Computed values

Compound	Method	Remark	Result
AlH2Cp adsorbed on Al/Ir-terminated IrAl(110)	rev-vdW-DF2	a bond is so stretched that an adsorbate may be little more than its pieces	zero-point energy change on adsorption 0.03 eV; net Bader charge on the adsorbate 0.09 e; work function change on adsorption (one adsorbate per 1.02 nm²) -0.73 eV; highest harmonic wavenumber of the adsorbate 3071 cm-1
Pt(PF3)4 adsorbed on Si-terminated PtSi(011) (axes b < a < c)	rev-vdW-DF2	-	zero-point energy change on adsorption 0.01 eV; net Bader charge on the adsorbate -0.09 e; work function change on adsorption (one adsorbate per 1.58 nm²) -0.05 eV; highest harmonic wavenumber of the adsorbate 887 cm-1
cyclo[CH2CH2CH2CHCH] adsorbed on Mo/Si-terminated tetragonal MoSi2(110)	rev-vdW-DF2	-	zero-point energy change on adsorption -0.01 eV; net Bader charge on the adsorbate -1.24 e; work function change on adsorption (one adsorbate per 1.25 nm²) -0.54 eV; highest harmonic wavenumber of the adsorbate 2997 cm-1
NHNH* on Ru(0001)	rev-vdW-DF2	-	zero-point energy change on adsorption 0.07 eV; net Bader charge on the adsorbate -0.51 e; work function change on adsorption (one adsorbate per 1.02 nm²) -0.80 eV; highest harmonic wavenumber of the adsorbate 3334 cm-1
C(CH2)CHCHCHCH ring adsorbed on the silicon-terminated (210) face of HfSi (axes ordered b < c < a)	rev-vdW-DF2	-	zero-point energy change on adsorption 0.06 eV; net Bader charge on the adsorbate -1.12 e; work function change on adsorption (one adsorbate per 1.07 nm²) -0.35 eV; highest harmonic wavenumber of the adsorbate 3155 cm-1
CH2CCH2 on the Al-terminated (001) surface of θ-phase CuAl2	rev-vdW-DF2	-	zero-point energy change on adsorption 0.07 eV; net Bader charge on the adsorbate -1.60 e; work function change on adsorption (one adsorbate per 1.46 nm²) -0.14 eV; highest harmonic wavenumber of the adsorbate 3035 cm-1
ZrCl3 adsorbed on Si-terminated ZrSi2(021) (axes c < a < b)	rev-vdW-DF2	-	zero-point energy change on adsorption 0.03 eV; net Bader charge on the adsorbate -0.08 e; work function change on adsorption (one adsorbate per 0.92 nm²) 0.33 eV; highest harmonic wavenumber of the adsorbate 372 cm-1
CH2CHCHCH2* on Ir(211)	rev-vdW-DF2	-	zero-point energy change on adsorption 0.03 eV; net Bader charge on the adsorbate -0.15 e; work function change on adsorption (one adsorbate per 1.09 nm²) -0.68 eV; highest harmonic wavenumber of the adsorbate 3036 cm-1
Co/Si-terminated CoSi(100) with adsorbed SiH2F2	rev-vdW-DF2	some starts fell apart, so it may be short-lived	zero-point energy change on adsorption 0 eV; net Bader charge on the adsorbate -0.11 e; work function change on adsorption (one adsorbate per 1.17 nm²) 0.63 eV; highest harmonic wavenumber of the adsorbate 2068 cm-1
N2H4* on Mo(110)	rev-vdW-DF2	-	zero-point energy change on adsorption 0.07 eV; net Bader charge on the adsorbate 0.03 e; work function change on adsorption (one adsorbate per 1.12 nm²) -1.08 eV; highest harmonic wavenumber of the adsorbate 3338 cm-1
C2H4 adsorbed on Pt(111)	rev-vdW-DF2	-	zero-point energy change on adsorption 0.07 eV; net Bader charge on the adsorbate 0.06 e; work function change on adsorption (one adsorbate per 1.29 nm²) -0.46 eV; highest harmonic wavenumber of the adsorbate 3050 cm-1
MoCl4 adsorbed on the Mo/N-terminated (001) surface of β-Mo2N	rev-vdW-DF2	-	zero-point energy change on adsorption 0.04 eV; net Bader charge on the adsorbate -1.27 e; work function change on adsorption (one adsorbate per 1.08 nm²) 0.57 eV; highest harmonic wavenumber of the adsorbate 263 cm-1